Crystal & Functional & Remark & Electron barrier [eV] & Hole barrier [eV] \\
\hline
delafossite PtCoO2(0001) contact to cubic ZnS(111)B, fit 2 & r²SCAN+rVV10 with HSE06 band edges & this method failed a lab check: a barrier's change between two metals on one substrate & 1.32 & 2.09 \\
R32 Ni3Se2(10-11) on I4/mmm SnF4(001) & r²SCAN+rVV10 with HSE06 band edges & this method failed a lab check: a barrier's change between two metals on one substrate & 0.0186 & 5.52 \\
body-centered tetragonal In(001) contact to trigonal CaSb2O6(10-12) & r²SCAN+rVV10 with HSE06 band edges & this method failed a lab check: a barrier's change between two metals on one substrate & 0.498 & 4.31 \\
C2/m Ni3Sn4(001) on Pnma SrHfO3(010) & r²SCAN+rVV10 with HSE06 band edges & this method failed a lab check: a barrier's change between two metals on one substrate & 1.94 & 3.80 \\